First-principles data

| Compound | Symmetry | Case | Method | Remark | Result |
|---|---|---|---|---|---|
| NbSn2Se2S4 | C2/m | -0.75% biaxial strain in the (001) plane | r²SCAN+D3(BJ) | - | density of states within about 0.2 eV of the Fermi level 0.223 states/eV per atom; energy relative to the unstrained cell 0.729 meV/atom; mean in-plane stress, positive in tension -0.709 GPa |
| RuFeIr4 | Pmmm | - | GGA-PBEsol | - | density of states within about 0.2 eV of the Fermi level 1.026 states/eV per atom; spin polarisation near the Fermi level -1.76 %; largest spin moment on one atom 2.164 μB; orbital moment of the most magnetic element 0.104 μB |
| rhombohedral BaCu₄As₂ | #166 | (0001) in-plane biaxial strain of -0.8% | HSE06 | - | density of states within about 0.2 eV of the Fermi level 0.141 states/eV per atom |
| tetragonal Nb₃Ru₄Ag | #139 | - | r²SCAN | - | density of states within about 0.2 eV of the Fermi level 0.335 states/eV per atom |
| monoclinic Sr₂MgNbO₆ | #12 | (001) in-plane biaxial strain of -1.5% | r²SCAN | - | density of states within about 0.2 eV of the Fermi level 0.644 states/eV per atom; energy relative to the unstrained cell 5.055 meV/atom; mean in-plane stress, positive in tension -3.921 GPa |
| Sr2MnReO6 | Fm-3m | - | optB86b-vdW+U | doubtful | density of states within about 0.2 eV of the Fermi level 0.403 states/eV per atom; spin polarisation near the Fermi level -48.22 %; largest spin moment on one atom 4.404 μB |
| MnP-type PdGe | Pnma | at 5 GPa | optPBE-vdW | - | density of states within about 0.2 eV of the Fermi level 0.255 states/eV per atom |
| Ti3Ta2AlC2 | P3m1 | - | TASK | - | density of states within about 0.2 eV of the Fermi level 0.606 states/eV per atom |
| hexagonal Sn₄N₂TeSe | #187 | - | HSE12 | doubtful | density of states within about 0.2 eV of the Fermi level 0.331 states/eV per atom |
| monoclinic Ag₂AuSb₄ | #12 | - | r²SCAN+SOC | - | density of states within about 0.2 eV of the Fermi level 0.492 states/eV per atom |
| tetragonal MgPd₅Cd₂ | #139 | - | MS1 | - | density of states within about 0.2 eV of the Fermi level 0.227 states/eV per atom |
| trigonal Ru₂Si₃ | #164 | - | HSE06 | - | density of states within about 0.2 eV of the Fermi level 0.401 states/eV per atom |
| hexagonal CrSn₂ | #180 | (0001) in-plane biaxial strain of -0.75% | v2-sregTM | - | density of states within about 0.2 eV of the Fermi level 0.611 states/eV per atom; spin polarisation near the Fermi level 0.38 %; largest spin moment on one atom 2.847 μB |
| tetragonal VCrPt₆ | #123 | (001) in-plane biaxial strain of +0.75% | LDA | - | density of states within about 0.2 eV of the Fermi level 1.009 states/eV per atom; spin polarisation near the Fermi level 56.65 %; largest spin moment on one atom 2.918 μB |
| Pd3In2Sn3 | R-3m | - | rev-vdW-DF2 | - | density of states within about 0.2 eV of the Fermi level 0.358 states/eV per atom |
| Pd2Al | P63/mmc | - | SCAN+rVV10 | - | density of states within about 0.2 eV of the Fermi level 0.259 states/eV per atom |